According to DFT (r2SCAN), Sr2Ca(AsO4)2 (space group R-3m) has a V/N of 14 Å^3/atom.

At the r2SCAN+U level, BaMn(PO4)2 (space group C2/m) shows a V/N of 13 Å^3/atom.

At the DFT (r2SCAN) level, Ge7Rh12Sr2 (space group P-6) shows a V/N of 16 Å^3/atom.

According to r2SCAN+U+rVV10, Cl5Fr2OW (space group I4mm) has a V/N of 30 Å^3/atom.